Compound, Case, Functional, Remark, C_Q(²H) [MHz], EFG asymmetry parameter η
amorphous oxide of In and Ga in the atomic ratio 3:1, "H atom (neighbours Ga at 1.64 Å (which has 3 O), In at 2.25 Å (5 O); nearest O at 2.69 and 2.70 Å) at an O vacancy holding one H (charge -1; as H on metal; the missing O was bonded to 3 In and 1 Ga; nearest metals Ga at 1.6 Å, In at 2.3 Å, In at 2.6 Å, In at 3.0 Å and In at 3.6 Å)", LAK on r2SCAN geometries, "such values missed their lab check, which had only other elements; a learned potential made the glass; it may ionize in a larger cell; metals trap two of the electrons, and in HSE06 such forms are almost never as stable as charge +1", 0.061, 0.34
amorphous 1:3:6 indium-gallium-zinc oxide, "H atom (of a hydroxyl; nearest O at 0.970 and 2.22 Å; its O has Zn at 1.97 Å (which has 4 O), In at 2.15 Å (5 O)) at interstitial H (charge +1; as a hydroxyl; nearest metals Zn at 2.5 Å, In at 2.5 Å, Zn at 2.8 Å, In at 2.8 Å and Zn at 2.8 Å)", r2SCAN meta-GGA, "such values missed their lab check, which had only other elements; a learned potential made the glass", 0.283, 0.08